VNi4Mg13O18 (C2); r2SCAN+U; calculated bandgap: 1.55 eV
Ag2In2Te3S (C2); DD-RSH-CAM with spin-orbit coupling; calculated bandgap: 1.17 eV
Zn3Ca3Sb4 (I-43d); DFT-HSE06; calculated bandgap: 0.96 eV
Cu2S (P43212); r2SCANh; calculated bandgap: 1.55 eV; vs experiment: Cu2S (P21/c): band gap 1.2 eV (p-type)